Simulation summary

r2SCAN gives Mn [Fm3̄m, cubic] (remark: doubtful: it includes the strain energy of another functional's geometry) a relative total energy (P4132 phase taken as zero) of 28.38 meV atom⁻¹.